First-principles data

Within r²SCAN, Ti6IrPt (#200) is found to have a site-averaged Ti spin moment (incl. induced contributions) of 0.47 μB.